DFT results

compound & space group & theory & E$_{form}$ [eV/atom] \\
\hline
Ga$_{3}$RhSr & P6$_{3}$/mmc & r²SCAN & -0.54 \\
AlPt$_{6}$Ba$_{2}$P & R-3m & r²SCAN & -0.92 \\
Hf4ZrC5 & I4/m & r²SCAN & -1.07 \\
Ag$_{2}$PdSc & Pmmn & r²SCAN & -0.46 \\
Ba2ScAs2 & Ibam & r2SCAN+rVV10 & -1.32 \\
NaMgPSO3·9H2O & P21 & r2SCAN+rVV10 & -1.34 \\
CuLiNaBr$_{3}$ & P2$_{1}$/m & r²SCAN & -1.27 \\
AmNa$_{2}$O$_{3}$ & C2/c & r²SCAN & -2.39 \\